DFT results

Y₂Bi₂Se₃Te₃ (Cm) / r²SCAN+D3(BJ) / lattice parameter along the a axis: 20.31 Å / cell parameter along the b axis: 4.241 Å / c lattice constant: 7.336 Å / density: 6.436 g/cc / mean NN distance: 2.927 Å / lattice angle β of the conventional cell: 96.94 degrees